DFT results

- FeNiB2 (Amm2), under +2.25% shear between [001] and [010]: WC magnetic moment 0.23 μ_B/atom
- AuAgCo2In2 (P-6m2): PET-OMat-S (machine-learned potential) (remark: not the ground state) ΔH_f 0.25 eV/atom
- Ti2P2As3I3 (Cm): DFT-PBE density of electronic states g(E) within roughly 0.2 eV on either side of the Fermi level 0.404 states/eV per atom
- VTaC2 (R-3m), biaxial ε_∥ = +0.5%, (0001) plane: PET-MAD-S 1.6 (machine-learned potential) atomic volume 10.1 A^3/atom
- Ti3GeO8 (Cm): DFT-PBE lattice parameter along the a axis 12.14 Å, b-axis lattice constant 3.734 Å, c lattice constant 6.582 Å, density 4.001 g/cm3, average nearest-neighbor distance ⟨d_NN⟩ 1.852 Å, lattice angle β of the conventional cell 106.7 °
- PbBrI, 2D slab: PW91 (remark: doubtful) valence band maximum below the vacuum level 6.43 eV
- HfZr3O8 (Pmm2): PET-OMat-S (machine-learned potential) wavenumber of the lowest-lying optical phonon at the Brillouin zone centre (negative if imaginary) 73.49 1/cm
- Fe3CoB4 (Pm), under uniaxial strain of +2% in the [001] direction: DFT-PBE magnetic moment 0.45 μ_B/atom
- Cd3STe2 (I4/mmm): MACE-MPA-0 (machine-learned potential) atomic volume 27.0 A^3/atom
- Y2Se2Te (I-4m2): DFT-PBE conduction-band effective mass 0.25 m_0
- Ca2OI2 (Cmmm): DFT-PBE (remark: doubtful) m_h* (harmonic average over directions) 0.510 m_0
- NiAsSe3 (C2/m), biaxial ε_∥ = -3.6%, (001) plane: rev-vdW-DF2 lattice parameter along the a axis 6.330 Å, b-axis lattice constant 10.67 Å, c lattice constant 6.451 Å, density 5.969 g/cm3, average nearest-neighbor distance ⟨d_NN⟩ 2.427 Å, distance from arsenic to the closest atom in its first coordination shell 2.522 Å